DFT results

* Zn₃CdS₄ (P4̄3m): Stillinger-Weber (force field) energy of mixing from ZnS and CdS in the F-43m structure 9.970 meV/atom
* ZnCd3S4 (P-43m): WC (remark: doubtful: it includes the strain energy of another functional's geometry) energy of mixing from ZnS and CdS in the F-43m structure 9.512 meV/atom